DFT results

- single gas-phase pair of neutral H and K atoms, lowest electronic state found, classical scattering by the repulsive part of the potential, by centre-of-mass energy: scalar-relativistic CCSD(T) (remark: not checked against measurements) momentum-transport cross section for collisions at 100 eV 0.835 Å²
- single gas-phase pair of neutral N and Re atoms, lowest electronic state found, classical scattering by the repulsive part of the potential, by centre-of-mass energy: scalar-relativistic LDA (remark: not checked against measurements) momentum-transport cross section for collisions at 100 eV 2.60 Å², momentum-transport cross section for collisions at 300 eV 1.65 Å², momentum-transport cross section for collisions at 1000 eV 0.859 Å², momentum-transport cross section for collisions at 3000 eV 0.412 Å²
- single gas-phase pair of neutral N and S atoms, lowest electronic state found, classical scattering by the repulsive part of the potential, by centre-of-mass energy: scalar-relativistic ωB97M-V (remark: not checked against measurements) momentum-transport cross section for collisions at 100 eV 2.00 Å², momentum-transport cross section for collisions at 300 eV 1.10 Å², momentum-transport cross section for collisions at 1000 eV 0.446 Å², momentum-transport cross section for collisions at 3000 eV 0.174 Å²
- single gas-phase pair of neutral Mo and Rh atoms, lowest electronic state found, classical scattering by the repulsive part of the potential, by centre-of-mass energy: scalar-relativistic PBE0 (remark: not checked against measurements) momentum-transport cross section for collisions at 100 eV 4.44 Å², momentum-transport cross section for collisions at 300 eV 3.00 Å², momentum-transport cross section for collisions at 1000 eV 1.78 Å², momentum-transport cross section for collisions at 3000 eV 0.955 Å²
- single gas-phase pair of neutral Sc and Co atoms, lowest electronic state found, classical scattering by the repulsive part of the potential, by centre-of-mass energy: scalar-relativistic LDA (remark: not checked against measurements) momentum-transport cross section for collisions at 100 eV 2.80 Å², momentum-transport cross section for collisions at 300 eV 1.77 Å², momentum-transport cross section for collisions at 1000 eV 0.988 Å², momentum-transport cross section for collisions at 3000 eV 0.495 Å²
- an isolated pair of neutral Ar and Pb atoms, lowest electronic state found, classical scattering by the repulsive part of the potential, by centre-of-mass energy: scalar-relativistic Hartree-Fock (remark: not checked against measurements) momentum-transport cross section for collisions at 100 eV 5.01 Å², momentum-transport cross section for collisions at 300 eV 2.98 Å², momentum-transport cross section for collisions at 1000 eV 1.57 Å², momentum-transport cross section for collisions at 3000 eV 0.804 Å²
- an isolated pair of neutral Zn and Hg atoms, lowest electronic state found, classical scattering by the repulsive part of the potential, by centre-of-mass energy: scalar-relativistic Hartree-Fock (remark: not checked against measurements) momentum-transport cross section for collisions at 100 eV 4.81 Å², momentum-transport cross section for collisions at 300 eV 3.08 Å², momentum-transport cross section for collisions at 1000 eV 1.71 Å², momentum-transport cross section for collisions at 3000 eV 0.956 Å²
- single gas-phase pair of neutral Si and Tl atoms, lowest electronic state found, classical scattering by the repulsive part of the potential, by centre-of-mass energy: scalar-relativistic PBE0 (remark: not checked against measurements) momentum-transport cross section for collisions at 100 eV 4.17 Å², momentum-transport cross section for collisions at 300 eV 2.59 Å², momentum-transport cross section for collisions at 1000 eV 1.37 Å², momentum-transport cross section for collisions at 3000 eV 0.688 Å²
- single gas-phase pair of neutral Sb and Re atoms, lowest electronic state found, classical scattering by the repulsive part of the potential, by centre-of-mass energy: scalar-relativistic LDA (remark: not checked against measurements) momentum-transport cross section for collisions at 100 eV 5.59 Å², momentum-transport cross section for collisions at 300 eV 3.65 Å², momentum-transport cross section for collisions at 1000 eV 2.10 Å², momentum-transport cross section for collisions at 3000 eV 1.19 Å²
- single gas-phase pair of neutral Ni and Ta atoms, lowest electronic state found, classical scattering by the repulsive part of the potential, by centre-of-mass energy: scalar-relativistic CCSD(T) (remark: not checked against measurements; less sure, as one determinant describes the pair poorly) momentum-transport cross section for collisions at 100 eV 3.94 Å², momentum-transport cross section for collisions at 300 eV 2.62 Å²
- single gas-phase pair of neutral Cl and Sr atoms, lowest electronic state found, classical scattering by the repulsive part of the potential, by centre-of-mass energy: scalar-relativistic MP2 (remark: not checked against measurements) momentum-transport cross section for collisions at 100 eV 4.28 Å², momentum-transport cross section for collisions at 300 eV 2.49 Å², momentum-transport cross section for collisions at 1000 eV 1.18 Å², momentum-transport cross section for collisions at 3000 eV 0.562 Å²
- single gas-phase pair of neutral I and Pt atoms, lowest electronic state found, classical scattering by the repulsive part of the potential, by centre-of-mass energy: scalar-relativistic CCSD(T) (remark: not checked against measurements) momentum-transport cross section for collisions at 100 eV 5.75 Å², momentum-transport cross section for collisions at 300 eV 3.87 Å², momentum-transport cross section for collisions at 1000 eV 2.25 Å²
- single gas-phase pair of neutral Ca and Fe atoms, lowest electronic state found, classical scattering by the repulsive part of the potential, by centre-of-mass energy: scalar-relativistic PBE0 (remark: not checked against measurements) momentum-transport cross section for collisions at 100 eV 2.93 Å², momentum-transport cross section for collisions at 300 eV 1.79 Å², momentum-transport cross section for collisions at 1000 eV 0.976 Å², momentum-transport cross section for collisions at 3000 eV 0.473 Å²
- an isolated pair of neutral Zn and Ru atoms, lowest electronic state found, classical scattering by the repulsive part of the potential, by centre-of-mass energy: scalar-relativistic LDA (remark: not checked against measurements) momentum-transport cross section for collisions at 100 eV 4.04 Å², momentum-transport cross section for collisions at 300 eV 2.56 Å², momentum-transport cross section for collisions at 1000 eV 1.42 Å², momentum-transport cross section for collisions at 3000 eV 0.776 Å²
- an isolated pair of neutral Pt and Au atoms, lowest electronic state found, classical scattering by the repulsive part of the potential, by centre-of-mass energy: scalar-relativistic PBE0 (remark: not checked against measurements) momentum-transport cross section for collisions at 100 eV 5.77 Å², momentum-transport cross section for collisions at 300 eV 3.86 Å², momentum-transport cross section for collisions at 1000 eV 2.31 Å², momentum-transport cross section for collisions at 3000 eV 1.35 Å²
- single gas-phase pair of neutral H and Hf atoms, lowest electronic state found, classical scattering by the repulsive part of the potential, by centre-of-mass energy: scalar-relativistic PBE0 (remark: not checked against measurements) momentum-transport cross section for collisions at 100 eV 1.17 Å², momentum-transport cross section for collisions at 300 eV 0.569 Å², momentum-transport cross section for collisions at 1000 eV 0.222 Å², momentum-transport cross section for collisions at 3000 eV 0.0821 Å²
- single gas-phase pair of neutral S and Lu atoms, lowest electronic state found, classical scattering by the repulsive part of the potential, by centre-of-mass energy: scalar-relativistic MP2 (remark: not checked against measurements; less sure, as one determinant describes the pair poorly) momentum-transport cross section for collisions at 100 eV 3.97 Å², momentum-transport cross section for collisions at 300 eV 2.46 Å², momentum-transport cross section for collisions at 1000 eV 1.29 Å²
- single gas-phase pair of neutral In and Sb atoms, lowest electronic state found, classical scattering by the repulsive part of the potential, by centre-of-mass energy: scalar-relativistic PBE0 (remark: not checked against measurements) momentum-transport cross section for collisions at 100 eV 5.44 Å², momentum-transport cross section for collisions at 300 eV 3.59 Å², momentum-transport cross section for collisions at 1000 eV 2.05 Å², momentum-transport cross section for collisions at 3000 eV 1.11 Å²
- single gas-phase pair of neutral As and Tl atoms, lowest electronic state found, classical scattering by the repulsive part of the potential, by centre-of-mass energy: scalar-relativistic CCSD(T) (remark: not checked against measurements) momentum-transport cross section for collisions at 100 eV 4.92 Å², momentum-transport cross section for collisions at 300 eV 3.23 Å²
- single gas-phase pair of neutral K and Rh atoms, lowest electronic state found, classical scattering by the repulsive part of the potential, by centre-of-mass energy: scalar-relativistic LDA (remark: not checked against measurements) momentum-transport cross section for collisions at 100 eV 3.75 Å², momentum-transport cross section for collisions at 300 eV 2.38 Å², momentum-transport cross section for collisions at 1000 eV 1.31 Å², momentum-transport cross section for collisions at 3000 eV 0.645 Å²
- single gas-phase pair of neutral Xe and Pt atoms, lowest electronic state found, classical scattering by the repulsive part of the potential, by centre-of-mass energy: scalar-relativistic ωB97M-V (remark: not checked against measurements) momentum-transport cross section for collisions at 100 eV 5.77 Å², momentum-transport cross section for collisions at 300 eV 3.87 Å², momentum-transport cross section for collisions at 1000 eV 2.27 Å², momentum-transport cross section for collisions at 3000 eV 1.27 Å²
- single gas-phase pair of neutral He and Zr atoms, lowest electronic state found, classical scattering by the repulsive part of the potential, by centre-of-mass energy: scalar-relativistic r2SCAN (remark: not checked against measurements) momentum-transport cross section for collisions at 100 eV 1.65 Å², momentum-transport cross section for collisions at 300 eV 0.815 Å², momentum-transport cross section for collisions at 1000 eV 0.314 Å², momentum-transport cross section for collisions at 3000 eV 0.108 Å²
- isolated B⁰–B⁰ atom pair, lowest electronic state found, classical scattering by the repulsive part of the potential, by centre-of-mass energy: scalar-relativistic CCSD(T) (remark: not checked against measurements) momentum-transport cross section for collisions at 100 eV 0.972 Å², momentum-transport cross section for collisions at 300 eV 0.405 Å², momentum-transport cross section for collisions at 1000 eV 0.136 Å², momentum-transport cross section for collisions at 3000 eV 0.0385 Å²
- an isolated pair of neutral H and Ca atoms, lowest electronic state found, classical scattering by the repulsive part of the potential, by centre-of-mass energy: scalar-relativistic r2SCAN (remark: not checked against measurements) momentum-transport cross section for collisions at 100 eV 0.831 Å², momentum-transport cross section for collisions at 300 eV 0.351 Å², momentum-transport cross section for collisions at 1000 eV 0.102 Å², momentum-transport cross section for collisions at 3000 eV 0.0267 Å²
- isolated Be⁰–Be⁰ atom pair, lowest electronic state found, classical scattering by the repulsive part of the potential, by centre-of-mass energy: scalar-relativistic CCSD(T) (remark: not checked against measurements) momentum-transport cross section for collisions at 100 eV 0.822 Å², momentum-transport cross section for collisions at 300 eV 0.328 Å², momentum-transport cross section for collisions at 1000 eV 0.0942 Å², momentum-transport cross section for collisions at 3000 eV 0.0229 Å²
- single gas-phase pair of neutral F and Cs atoms, lowest electronic state found, classical scattering by the repulsive part of the potential, by centre-of-mass energy: scalar-relativistic LDA (remark: not checked against measurements) momentum-transport cross section for collisions at 100 eV 3.24 Å², momentum-transport cross section for collisions at 300 eV 2.02 Å², momentum-transport cross section for collisions at 1000 eV 0.994 Å², momentum-transport cross section for collisions at 3000 eV 0.461 Å²
- single gas-phase pair of neutral Hg and Bi atoms, lowest electronic state found, classical scattering by the repulsive part of the potential, by centre-of-mass energy: scalar-relativistic r2SCAN (remark: not checked against measurements) momentum-transport cross section for collisions at 100 eV 6.33 Å², momentum-transport cross section for collisions at 300 eV 4.25 Å², momentum-transport cross section for collisions at 1000 eV 2.52 Å², momentum-transport cross section for collisions at 3000 eV 1.44 Å²
- an isolated pair of neutral Zn and Lu atoms, lowest electronic state found, classical scattering by the repulsive part of the potential, by centre-of-mass energy: scalar-relativistic r2SCAN (remark: not checked against measurements) momentum-transport cross section for collisions at 100 eV 4.30 Å², momentum-transport cross section for collisions at 300 eV 2.74 Å², momentum-transport cross section for collisions at 1000 eV 1.58 Å², momentum-transport cross section for collisions at 3000 eV 0.890 Å²
- single gas-phase pair of neutral W and Bi atoms, lowest electronic state found, classical scattering by the repulsive part of the potential, by centre-of-mass energy: scalar-relativistic LDA (remark: not checked against measurements) momentum-transport cross section for collisions at 100 eV 6.02 Å², momentum-transport cross section for collisions at 300 eV 3.95 Å², momentum-transport cross section for collisions at 1000 eV 2.32 Å², momentum-transport cross section for collisions at 3000 eV 1.35 Å²
- single gas-phase pair of neutral Cu and Zr atoms, lowest electronic state found, classical scattering by the repulsive part of the potential, by centre-of-mass energy: scalar-relativistic ωB97M-V (remark: not checked against measurements) momentum-transport cross section for collisions at 100 eV 3.84 Å², momentum-transport cross section for collisions at 300 eV 2.42 Å², momentum-transport cross section for collisions at 1000 eV 1.38 Å², momentum-transport cross section for collisions at 3000 eV 0.734 Å²
- an isolated pair of neutral Be and Fe atoms, lowest electronic state found, classical scattering by the repulsive part of the potential, by centre-of-mass energy: scalar-relativistic LDA (remark: not checked against measurements) momentum-transport cross section for collisions at 100 eV 1.59 Å², momentum-transport cross section for collisions at 300 eV 0.868 Å², momentum-transport cross section for collisions at 1000 eV 0.365 Å², momentum-transport cross section for collisions at 3000 eV 0.145 Å²
- single gas-phase pair of neutral Rh and Bi atoms, lowest electronic state found, classical scattering by the repulsive part of the potential, by centre-of-mass energy: scalar-relativistic r2SCAN (remark: not checked against measurements) momentum-transport cross section for collisions at 100 eV 5.76 Å², momentum-transport cross section for collisions at 300 eV 3.79 Å², momentum-transport cross section for collisions at 1000 eV 2.18 Å², momentum-transport cross section for collisions at 3000 eV 1.22 Å²